4H-SiC, silver replacing silicon (Ag_Si), 4H polytype, charge state -1, S = 1, at the hexagonal Si site, approximately C_3v symmetry / DD-PBE0 on HSE06 geometries / net unpaired spin on all silver atoms combined: 0.35 electrons / net unpaired spin on all carbon atoms combined: 1.50 electrons / net unpaired spin on all silicon atoms combined: 0.15 electrons